Crystal & Space group & Case & Theory & Result \\
\hline
AgAu & No. 221 & SL with (m, n) = (1, 1) & PBEsol+D3 & density of states within about 0.4 eV of the Fermi energy 0.279 states/eV per atom \\
ordered Sr0.5Ca0.5O & No. 164 & SL with (m, n) = (3, 3) & r2SCAN & computed band gap 3.78 eV \\